First-principles data

1. silver copper fluoride Ag3CuF8 (C222, no. 21): r2SCAN+U magnetization 0.12 T
2. Np2ONS (P3m1, no. 156): DFT (r2SCAN) magnetization 0.93 T